Calculated properties

[r2SCAN meta-GGA] migration of Co atoms along the symmetric Σ7 [-111] tilt grain boundary on the (321) plane in fcc Cu (remark: this method missed its lab check): segregation energy from its most stable site in bulk Cu (negative if bound) = -0.02 eV